Calculated properties

Task: estimate the HSE06 (relaxed in HSE06) result for a water interstitial (H2O or 2 OH) in a-InGaZnO4 (quench rate 270 K ps⁻¹) (remark: a learned potential made the glass; not checked against measurements, and a related check on crystals missed).
Answer: standard deviation over sites beside voids of the energy as two hydroxyls less that as the whole molecule 0.41 eV

Q: What does HISS give for one extra H2O molecule (intact or dissociated into two OH groups) in amorphous In-Ga-Zn-O (In:Ga:Zn = 5:1:6) (remark: a learned potential made the glass; not checked against measurements, and a related check on crystals missed)?
A: The standard deviation over sites beside voids of the energy as two hydroxyls less that as the whole molecule is 0.44 eV.

Task: estimate the HSE06 result for one extra H2O molecule (intact or dissociated into two OH groups) in amorphous In-Ga-Zn-O (In:Ga:Zn = 10:1:1) (remark: a learned potential made the glass; not checked against measurements, and a related check on crystals missed).
Answer: standard deviation over sites beside voids of the energy as two hydroxyls less that as the whole molecule 0.37 eV

Q: What does DD-PBE0 give for one added water molecule (whole or as two hydroxyls) in amorphous In-Ga oxide (In:Ga = 1:2) (remark: a learned potential made the glass; not checked against measurements, and a related check on crystals missed)?
A: The standard deviation over sites beside voids of the energy as two hydroxyls less that as the whole molecule is 0.52 eV.

Task: estimate the HSE06 (relaxed in HSE06) result for one added water molecule (whole or as two hydroxyls) in amorphous In-Ga oxide (In:Ga = 3:1) (remark: a learned potential made the glass; not checked against measurements, and a related check on crystals missed).
Answer: standard deviation over sites beside voids of the energy as two hydroxyls less that as the whole molecule 0.48 eV

Q: What does r²SCAN give for one added water molecule (whole or as two hydroxyls) in amorphous In-Zn oxide (In:Zn = 5:1) (remark: a learned potential made the glass; not checked against measurements, and a related check on crystals missed)?
A: The standard deviation over sites beside voids of the energy as two hydroxyls less that as the whole molecule is 0.41 eV.

Task: estimate the HSE06 (relaxed in HSE06) result for one extra H2O molecule (intact or dissociated into two OH groups) in amorphous In-Ga-Zn-O (In:Ga:Zn = 1:2:1) (remark: a learned potential made the glass; not checked against measurements, and a related check on crystals missed).
Answer: standard deviation over sites beside voids of the energy as two hydroxyls less that as the whole molecule 0.25 eV

Q: What does HSE06 (relaxed in HSE06) give for one extra H2O molecule (intact or dissociated into two OH groups) in amorphous In-Ga-Zn-O (In:Ga:Zn = 2:1:2) (remark: a learned potential made the glass; not checked against measurements, and a related check on crystals missed)?
A: The standard deviation over sites beside voids of the energy as two hydroxyls less that as the whole molecule is 0.25 eV.

Task: estimate the HSE06 result for one extra H2O molecule (intact or dissociated into two OH groups) in amorphous In-Ga-Zn-O (In:Ga:Zn = 5:1:3) (remark: a learned potential made the glass; not checked against measurements, and a related check on crystals missed).
Answer: standard deviation over sites beside voids of the energy as two hydroxyls less that as the whole molecule 0.48 eV

Task: estimate the DD-PBE0 result for one extra H2O molecule (intact or dissociated into two OH groups) in amorphous In-Ga-Zn-O (In:Ga:Zn = 4:1:1) (remark: a learned potential made the glass; not checked against measurements, and a related check on crystals missed).
Answer: standard deviation over sites beside voids of the energy as two hydroxyls less that as the whole molecule 0.35 eV

Task: estimate the HSE06 (relaxed in HSE06) result for one extra H2O molecule (intact or dissociated into two OH groups) in amorphous In-Ga-Zn-O (In:Ga:Zn = 1:1:4) (remark: a learned potential made the glass; not checked against measurements, and a related check on crystals missed).
Answer: standard deviation over sites beside voids of the energy as two hydroxyls less that as the whole molecule 0.62 eV

Task: estimate the HSE06 (relaxed in HSE06) result for one extra H2O molecule (intact or dissociated into two OH groups) in amorphous In-Ga-Zn-O (In:Ga:Zn = 4:2:3) (remark: a learned potential made the glass; not checked against measurements, and a related check on crystals missed).
Answer: standard deviation over sites beside voids of the energy as two hydroxyls less that as the whole molecule 0.28 eV